bare Al(111), C atom (in C4F4; bonded to C, and to 3 Al of the surface) of reacted hexafluorobutadiene (split into 2 × F (on Al) and C4F4 (on Al)), coverage 0.91 per nm² by r2SCAN+rVV10 (remark: other products may be lower) => bond length C-C 1.45 Å, shortest bond length C-Al (to the surface) 1.98 Å, longest bond length C-Al (to the surface) 1.99 Å, height above the adsorbate-free surface's top heavy atom 1.0 Å
4H-SiC (space group P63mc), vanadium (V, which isn't a vacancy) on Si's site next to interstitial C, 4H polytype, charge 0, Cs symmetry by r2SCAN meta-GGA => bond length C-C (at the defect) 1.352 Å, net spin moment 1 μB
beta-gallium(III) oxide, C–C complex (C_O–C_O), charge +1, at a 3-fold site of O, Ci symmetry by PBEsol at r2SCAN's lattice => bond length C-C (at the defect) 1.310 Å